## adsorbed layer of C atoms on Ir(100), 1.19 nm² cell
r²SCAN+rVV10//rev-vdW-DF2 results
ΔE_f per adsorbate at 0.8 nm^-2 vs. CH4(g) and H2(g), mean: 0.93 eV
ΔE_f per adsorbate at 3.4 nm^-2 vs. CH4(g) and H2(g), mean: 0.92 eV
ΔE_f per adsorbate at 5.0 nm^-2 vs. CH4(g) and H2(g), mean: 1.01 eV
ΔE_f per adsorbate at 6.7 nm^-2 vs. CH4(g) and H2(g), mean: 1.06 eV

## amorphous Ga-Zn oxide (Ga:Zn = 2:1), O atom (bonded to 2 Ga and 1 Zn at 1.83 to 2.05 Å), defect-free, quenched sample 8
r²SCAN with semicore states results
remark: such values missed their lab check; a learned potential made the glass; the sign means little, as η is near 1
¹⁷O quadrupolar coupling constant C_Q: 4.76 MHz